Calculated properties

V₃Cr₄ (R3m), (112̄0)-oriented surface, film thickness 4.0 Å; HISS (remark: doubtful: it includes the strain energy of another functional's geometry); surface energy: 3.4 J/m²
Ti₂Te₃ (R3̄), neutral point defect v_Ti (6-fold site), cell size N_atoms = 30; MS0; density of states within about 0.4 eV of the Fermi level: 0.565 states/eV per atom
AcOBr (P4/nmm), (101) surface, 11.1 Å film; DFT-PBEsol; ionization energy: 4.2 eV
Sc₄WRu₅ (P4/mmm); SevenNet-l3i5 (machine-learned potential); volume: 16 Å³ per atom